First-principles data

We ran rev-vdW-DF2 on GeBiSbTe₄ [R3m] ((0001) in-plane biaxial strain of -1.5%) (remark: doubtful: the gap is so narrow that the bands may be inverted) and found that its me* is 0.12 mₑ.